compound, symmetry, case, theory, result, lab value
ZrPtP2I2, "Pm, #6", -, PBE+D3(BJ), density 7.148 g/cm³; mean distance to the nearest neighbour 2.615 Å; lattice constant a 4.245 Å; lattice constant b 4.049 Å; lattice constant c 8.144 Å; β of the conventional cell 92.40 °, -
iron sulfide (Fe3S4), "Fd-3m, #227", -, GGA-PBEsol, density 4.946 g/cm³; mean distance to the nearest neighbour 2.136 Å; lattice constant a 9.262 Å; mean distance from the S site to its 4 nearest neighbours 2.225 Å, "Fe3S4 (greigite, Fd-3m): density = 4.049 g/cm³ (directly measured, natural mineral)"
lanthanum iron platinum germanide (LaFePtGe2), "I-4m2, #119", -, GGA-PBE, density 9.319 g/cm³; mean distance to the nearest neighbour 2.657 Å; lattice constant a 4.319 Å; lattice constant c 10.22 Å; mean distance from the Ge site to its 5 nearest neighbours 2.518 Å, -
SrCaPbFeO6, "F-43m, #216", -, GGA-PBE, density 6.068 g/cm³; mean distance to the nearest neighbour 2.115 Å; lattice constant a 8.107 Å; mean distance from the Pb site to its 6 nearest neighbours 2.160 Å, -
Ti3Mo, Fm-3m, -, GGA-PBE, density 6.012 g/cm³; mean distance to the nearest neighbour 2.780 Å; lattice constant a 6.420 Å; mean distance from the Ti site to its 8 nearest neighbours 2.780 Å, -
silver copper scandium sulfide (AgCuSc2S4), "I-4, #82", -, GGA-PBEsol, density 3.739 g/cm³; mean distance to the nearest neighbour 2.352 Å; lattice constant a 5.475 Å; lattice constant c 11.54 Å; mean distance from the Sc site to its 4 nearest neighbours 2.438 Å, -
MgInGe, F-43m, -, GGA-PBEsol, density 4.933 g/cm³; mean distance to the nearest neighbour 2.850 Å; lattice constant a 6.582 Å; mean distance from the Mg site to its 4 nearest neighbours 2.850 Å, -
Pb2SSe, "P-4m2, #115", -, GGA-PBEsol, density 5.905 g/cm³; mean distance to the nearest neighbour 2.859 Å; lattice constant a 4.722 Å; lattice constant c 6.627 Å; mean distance from the Pb site to its 4 nearest neighbours 2.885 Å, -
HfW3Si3Ge, Pm, -, GGA-PBE, density 11.97 g/cm³; mean distance to the nearest neighbour 2.546 Å; lattice constant a 4.884 Å; lattice constant b 4.209 Å; lattice constant c 5.986 Å; β of the conventional cell 92.11 °, -
HfZrTa2S8, P422, -, GGA-PBEsol, density 6.434 g/cm³; mean distance to the nearest neighbour 2.419 Å; lattice constant a 6.203 Å; lattice constant c 5.956 Å; mean distance from the Ta site to its 4 nearest neighbours 2.373 Å, -
gadolinium yttrium nickel antimonide (GdY3Ni4Sb4), "P-43m, #215", -, GGA-PBEsol, density 7.677 g/cm³; mean distance to the nearest neighbour 2.720 Å; lattice constant a 6.281 Å; mean distance from the Gd site to its 4 nearest neighbours 2.720 Å, -
Al6PAs3Sb2, "Pmm2, #25", -, LDA, density 3.808 g/cm³; mean distance to the nearest neighbour 2.484 Å; lattice constant a 4.089 Å; lattice constant b 4.089 Å; lattice constant c 17.24 Å; mean distance from the Al site to its 4 nearest neighbours 2.501 Å, -
hafnium aluminum carbide (Hf3AlC), "Pm-3m, #221", -, GGA-PBEsol, density 10.97 g/cm³; mean distance to the nearest neighbour 2.399 Å; lattice constant a 4.431 Å; mean distance from the Hf site to its 2 nearest neighbours 2.215 Å, -
fluorite CaF2, -, -1% biaxial strain in the (001) plane, GGA-PBEsol, density 3.292 g/cm³; mean distance to the nearest neighbour 2.339 Å; shortest distance from F to its first shell of neighbours 2.339 Å; longest distance from F to its first shell of neighbours 2.339 Å; strain normal to the (001) plane 0.598 %, "unstrained CaF2 (cubic, Fm-3m): density = 3.18 g/cm³ (293 K)"
Cd2MgWO6, I4/m, -, GGA-PBE, density 7.343 g/cm³; mean distance to the nearest neighbour 2.027 Å; lattice constant a 5.567 Å; lattice constant c 7.720 Å; mean distance from the Cd site to its 12 nearest neighbours 2.787 Å, -
NbCo2Ti intermetallic, "P4/mmm, #123", -, GGA-PBE, density 7.953 g/cm³; mean distance to the nearest neighbour 2.552 Å; lattice constant a 2.846 Å; lattice constant c 6.667 Å; mean distance from the Ti site to its 8 nearest neighbours 2.486 Å, -